Computed values

We ran ωB97M-V//ωB97X-D3(BJ) on the gas-phase bond fission of TiClBr yielding TiBr + Cl (remark: not checked against measurements) and found that its bond dissociation energy (BDE) at 0 K is 5.01 eV. We ran PBE0-D3(BJ)//ωB97X-D3(BJ) on the gas-phase dissociation [Al(NMe2)3]2 → Al(NMe2)3 + Al(NMe2)3 (remark: not checked against measurements) and found that its bond dissociation energy (BDE) at 0 K is 2.05 eV. When the gas-phase dissociation Al(C5Me5)Me2 → AlMe2 + C5Me5 is calculated with ωB97M-V//ωB97X-D3(BJ) (remark: not checked against measurements), the bond dissociation energy (BDE) at 0 K is 3.40 eV. When the gas-phase dissociation GaBr3(OMe2) → GaBr2(OMe2) + Br is calculated with B2GP-PLYP-D3(BJ)//ωB97X-D3(BJ) (remark: not checked against measurements), the bond dissociation energy (BDE) at 0 K is 3.80 eV. When the unimolecular decomposition of Si₂H₄ to 2 SiH₂ in the gas phase (parent molecule: disilene) is calculated with B2GP-PLYP-D3(BJ)//ωB97X-D3(BJ) (remark: not checked against measurements), the bond dissociation energy (BDE) at 0 K is 2.63 eV. When the dissociation of gaseous BaBr into Ba and Br atoms is calculated with r2SCAN-D4//ωB97X-D3(BJ) (remark: not checked against measurements), the bond dissociation energy (BDE) at 0 K is 4.46 eV. We ran r2SCAN-D4//ωB97X-D3(BJ) on the Fe(C₂H₄)(CO)₂ + CO dissociation channel of the isolated Fe(C₂H₄)(CO)₃ molecule (remark: not checked against measurements; a ground state's spin is unsure) and found that its bond dissociation energy (BDE) at 0 K is 1.63 eV. We ran ωB97M-V//ωB97X-D3(BJ) on the gas-phase dissociation Cu(OMe)2 → Cu(OMe) + OCH3 (remark: not checked against measurements; the double hybrid and the other functionals disagree) and found that its bond dissociation energy (BDE) at 0 K is 2.46 eV.